Computed values

Crystal & System & Functional & Remark & Te 3d core-level shift (CLS) referenced to the ideal bulk crystal [eV] & Te 3d BE shift due to initial-state effects, relative to the perfect lattice [eV] & Final-state term of the Te 3d CLS (referenced to the defect-free bulk) [eV] \\
\hline
zinc-blende cadmium telluride & tantalum dopant on a cadmium site, charge +3, atom: Te with 1 Ta at 2.64 Å and 3 Cd at 3.08 Å, 2.6 Å from the defect & r2SCAN ΔSCF & such values missed their lab check, which had only other elements & 1.16 & 1.21 & -0.05 \\